Calculated properties

Compound; Space group; Case; Method; Result
wurtzite gallium nitride; -; diffusion of interstitial W, q = +2, unpaired electrons: 2; HSE06; migration energy in the (0 0 1) plane 1.16 eV
Y6Ge2Te3S; C2/m; (001) surface, ending in half a plane of S over Y; r²SCAN+rVV10; scalar surface stress ½ Tr f (positive if tensile) 0.2 N/m